[HSE06 (CP2K, on relaxed structures)] O hopping along O-Si⁴⁺-CH2(for O) in amorphous SiO2, model A (around 79: Si-O-Si 137° and 138°): reaction energy ΔE for the diffusion step = -3.73 eV, activation energy for migration = 1.65 eV
[a tunnelling model on r2SCAN (VASP, relaxed)] a-Ti0.50Si0.50/Si (wide contact sample 6, dopant: Sb_Si, plane 4, site 6, NN: 4 Si): base-10 logarithm of the contact resistivity in Ω·cm² = -9.40